Computed values

Be12W in I4/mmm, neutral V_Be (10-fold site), 52-atom supercell, Be-rich conditions; r2SCAN meta-GGA; formation energy: 1.62 eV